{"compound": "HfSe4Sn", "space_group": "C2/m", "method": "DFT (PBE)", "remark": "doubtful: it includes the strain energy of another functional's geometry", "ΔEf [eV/atom]": -0.8}
{"compound": "Ba3P4", "space_group": "Fdd2", "method": "HSE06@PBE", "calculated band gap [eV]": 1.1}
{"compound": "HfTi3O8", "space_group": "Cm", "system": "N substituting for O (site 2 of 8), 4.17% N", "method": "DFT (r2SCAN)", "remark": "doubtful", "calculated max. energy gap near EF [eV]": 1.137}
{"compound": "CdMgO3Zn(100) surface", "space_group": "Imm2", "system": "d_slab = 6.7 Å", "method": "DFT (PBEsol)", "mean nearest-neighbour (NN) spacing [angstrom]": 1.955, "film thickness measured between the outermost atomic centers [angstrom]": 5.139, "closest atom–atom distance [angstrom]": 1.877}
{"compound": "TaNb2P3", "space_group": "P-6m2", "system": "(11-20) surface, 10.0 Å film", "method": "DFT (PBE)", "specific surface energy [J m⁻²]": 2.4}
{"compound": "CuI6Ni2", "space_group": "C2/m", "system": "two-dimensional (2D) nanosheet, 1 layer thick", "method": "WC", "remark": "not the ground state", "electronic DOS g(EF) [states/eV per atom]": 0.633, "spin polarization ratio near the Fermi energy [%]": 47.35, "maximum atom-resolved spin moment [Bohr magnetons]": 1.134}
{"compound": "AlAs(110) surface", "system": "d_slab = 10.1 Å", "method": "DFT (PBE)", "specific surface energy [J m⁻²]": 0.7}
{"compound": "Al2CdIn2O8Zn", "space_group": "Imm2", "method": "DFT (PBE)", "calculated band gap [eV]": 1.6}
{"compound": "BrClH2Sr2", "space_group": "P4mm", "system": "neutral H vacancy, 24-atom supercell", "method": "DFT (PBE)", "total spin moment per cell [Bohr magnetons]": 1, "maximum atom-resolved spin moment [Bohr magnetons]": 0.309}
{"compound": "orthorhombic tridymite (SiO2)", "space_group": "C2221", "method": "DFT (PBEsol)", "calculated max. energy gap near EF [eV]": 5.585, "calculated energy separation between the highest filled and lowest empty states [eV]": 5.585, "experimental value": "SiO2 (amorphous, fused silica): band gap = 9.0 eV (298 K)"}
{"compound": "KIn4", "space_group": "I4/mmm", "method": "DFT (PBE)", "ΔEf [eV/atom]": -0.1}
{"compound": "As2Br2HfTi", "space_group": "Pm", "method": "PBE+D3(BJ)", "calculated band gap [eV]": 0.9}
{"compound": "Ga2N3Sc", "space_group": "P3m1", "system": "neutral Li in an interstitial position, 48-atom host supercell, chemical potentials taken from the elemental phases", "method": "PET-OMat-S (machine-learned potential)", "E_f [eV]": 0.4}
{"compound": "θ-NTa(11-20) surface", "space_group": "P-6m2", "system": "d_slab = 13.2 Å", "method": "DFT (PBEsol)", "N(E) within ~0.2 eV of EF [states/eV per atom]": 0.370}
{"compound": "NaLaCd4P4", "space_group": "P2/m", "system": "(100) surface, 14.0 Å film", "method": "SevenNet-0 (machine-learned potential)", "specific surface energy [J m⁻²]": 0.3}
{"compound": "CaN2(100) surface", "space_group": "I4/mmm", "system": "d_slab = 3.6 Å", "method": "PBE+D3", "WF [eV]": 2.9}
{"compound": "Si2SrTi", "space_group": "Pmc2_1", "system": "neutral Sr vacancy, 32-atom supercell", "method": "DFT (PBEsol)", "mean outward NN displacement Δr around the defect [angstrom]": -0.088, "maximum displacement of a host atom from its unrelaxed position [angstrom]": 0.409}
{"compound": "ZrTiN2", "space_group": "Pmmn", "system": "(010) surface, 4.5 Å film", "method": "optB86b-vdW", "remark": "doubtful: it includes the strain energy of another functional's geometry", "specific surface energy [J m⁻²]": 1.7}
{"compound": "CrB-type BaPb(001) surface", "space_group": "Cmcm", "system": "d_slab = 7.2 Å", "method": "AM05", "N(E) within ~0.2 eV of EF [states/eV per atom]": 0.920}
{"compound": "InBPSb", "space_group": "P3m1", "system": "(11-20) surface, 3.9 Å film", "method": "DFT (PBE)", "mean nearest-neighbour (NN) spacing [angstrom]": 2.125, "film thickness measured between the outermost atomic centers [angstrom]": 2.512, "closest atom–atom distance [angstrom]": 1.873}
{"compound": "C4Cr3Nb", "space_group": "C2/m", "method": "DFT (PBE)", "N(E) within ~0.2 eV of EF [states/eV per atom]": 0.650, "spin polarization ratio near the Fermi energy [%]": 30.64, "maximum atom-resolved spin moment [Bohr magnetons]": 1.705}
{"compound": "AlIr2Si2(10-10) surface", "space_group": "P-3m1", "system": "d_slab = 3.6 Å", "method": "DFT (PBEsol)", "WF [eV]": 5.0}
{"compound": "C2TiW", "space_group": "R-3m", "method": "PET-OMat-S (machine-learned potential)", "ΔEf [eV/atom]": -0.4}
{"compound": "CsRbAu2Se2", "space_group": "Amm2", "system": "(010) surface, 7.2 Å film", "method": "DFT (PBE)", "mean nearest-neighbour (NN) spacing [angstrom]": 2.807, "film thickness measured between the outermost atomic centers [angstrom]": 4.225, "closest atom–atom distance [angstrom]": 2.458}
{"compound": "ordered AlP0.25As0.75", "space_group": "Cm", "method": "DFT (PBE)", "unit cell dimension a [angstrom]": 13.90, "cell length b [angstrom]": 8.025, "c-axis length [angstrom]": 6.948}
{"compound": "MgTe3Zn2", "space_group": "Cm", "system": "neutral Te vacancy (site 1 of 6), 36-atom supercell", "method": "optB88-vdW", "calculated max. energy gap near EF [eV]": 1.381, "calculated energy separation between the highest filled and lowest empty states [eV]": 1.381}
{"compound": "CdMgO8Zn6", "space_group": "Cm", "system": "N atom occupying an O lattice site (site 2 of 6), on 1 of 16 sublattice sites", "method": "DFT (PBEsol)", "total spin moment per cell [Bohr magnetons]": 0.959, "maximum atom-resolved spin moment [Bohr magnetons]": 0.334}
{"compound": "HfSb2SrTe2", "space_group": "P4mm", "system": "Sn atom occupying a Sb lattice site, on 1 of 8 sublattice sites", "method": "PET-OMat-S+D3(BJ) (machine-learned potential)", "energy of substitution [eV]": 0.2}
{"compound": "MoSe2Te2W", "space_group": "P3m1", "method": "r2SCAN+rVV10", "unit cell dimension a [angstrom]": 3.415, "c-axis length [angstrom]": 27.37}
{"compound": "HfSe4W", "space_group": "Cm", "method": "optB88-vdW", "ΔEf [eV/atom]": -0.8}
{"compound": "Al4Sr(100) surface", "space_group": "I4/mmm", "system": "d_slab = 8.9 Å", "method": "MACE-MPA-0 (machine-learned potential)", "specific surface energy [J m⁻²]": 0.8}
{"compound": "CuO8ScW2", "space_group": "C2/c", "method": "DFT (PBEsol)", "mean interatomic distance between scandium and its 6 nearest neighbouring atoms [angstrom]": 2.105}